{"compound": "Co4MnNi8", "space_group": "C2/m, no. 12", "method": "MEAM (force field)", "G_Hill [GPa]": 84.67, "aggregate Young's modulus Y (VRH) [GPa]": 221.3, "Hill-averaged Poisson ratio": 0.307, "polycrystalline longitudinal sound velocity [km/s]": 5.891, "shear sound speed (polycrystalline) [km/s]": 3.109, "Debye temperature from elastic wave velocities [K]": 464.1}
{"compound": "Ge2Pb3Se8Sr", "space_group": "C2, no. 5", "method": "PET-OMAD-S (machine-learned potential)", "G_Hill [GPa]": 11.51, "aggregate Young's modulus Y (VRH) [GPa]": 29.92, "max. Γ phonon freq. (computed cell) [cm-1]": 267.0, "mixing enthalpy with respect to Ama2 Sr2GeSe4 and Ama2 Pb2GeSe4 [meV per atom]": -5.366, "Hill-averaged Poisson ratio": 0.300, "polycrystalline longitudinal sound velocity [km/s]": 2.508}
{"compound": "Cu16Rh4TaTi3", "space_group": "P-43m, no. 215", "method": "PET-OMat-S (machine-learned potential)", "G_Hill [GPa]": 60.98, "aggregate Young's modulus Y (VRH) [GPa]": 162.7, "max. Γ phonon freq. (computed cell) [cm-1]": 381.4, "mixing enthalpy with respect to F-43m TaRhCu4 and F-43m TiRhCu4 [meV per atom]": -0.843, "Hill-averaged Poisson ratio": 0.334, "polycrystalline longitudinal sound velocity [km/s]": 5.093}
{"compound": "AsBrClPSr4", "space_group": "P2/m, no. 10", "method": "HSE06 hybrid DFT", "G_Hill [GPa]": 18.59, "aggregate Young's modulus Y (VRH) [GPa]": 46.40, "mixing enthalpy with respect to P2/m Sr4P2ClBr and P2/m Sr4As2ClBr [meV per atom]": -0.293, "Hill-averaged Poisson ratio": 0.248, "polycrystalline longitudinal sound velocity [km/s]": 3.858, "shear sound speed (polycrystalline) [km/s]": 2.234}